Calculated properties

amorphous InGaO_x (In/Ga = 1/1), O atom (bonded to 2 In and 1 Ga; 3.59 Å from the defect) at an O vacancy (charge +2; the missing O was bonded to 1 In and 2 Ga; nearest metals Ga at 1.9 Å, Ga at 2.1 Å, In at 2.4 Å, In at 3.4 Å and In at 3.6 Å) / r2SCAN (remark: not checked against measurements; a learned potential made the glass; without the cell's charged background, about 0.2 eV higher per unit of positive charge; with the core hole its sign may differ) / initial-state O 1s binding-energy shift (relative to its element's mean in the defect-free film): -0.38 eV / initial-state O 1s binding-energy shift (relative to the same atom without the defect): 0.02 eV
isolated In adatom on clean β-Si$_{3}$N$_{4}$(0001) / HSE06//r²SCAN+rVV10 (remark: the same calculation in r2SCAN+rVV10 missed its lab check on barriers; the adatom is metastable, as it's lower once it enters or rearranges the surface; the surface is metastable, as it has a lower form) / hopping diffusion barrier in the easiest direction: 0.693 eV
a-InGaZnO (In:Ga:Zn = 1:1:2), H atom (of a hydroxyl; nearest O at 1.015 and 1.60 Å; its O has Ga at 1.85 Å (which has 4 O), Zn at 2.20 Å (4 O), In at 2.22 Å (5 O)) at interstitial H (charge +1; as a hydroxyl; nearest metals Ga at 2.5 Å, In at 2.7 Å, Zn at 2.7 Å, Zn at 2.7 Å and Zn at 2.9 Å) / LAK on r²SCAN geometries (remark: such values missed their lab check, which had only other elements; a learned potential made the glass) / quadrupole coupling C_Q of ²H: 0.159 MHz / field-gradient asymmetry η: 0.06
amorphous In-Ga oxide (In:Ga = 2:1), O atom (bonded to 2 In and 1 Ga; 2.99 Å from the defect) at an O vacancy holding one H (charge +1; as H on metal; the missing O was bonded to 2 In and 1 Ga; nearest metals Ga at 1.9 Å, In at 2.1 Å, In at 2.2 Å, In at 3.4 Å and In at 3.6 Å) / HSE06 on r²SCAN geometries (remark: such values missed their lab check; a learned potential made the glass) / quadrupole coupling C_Q of ¹⁷O: -6.52 MHz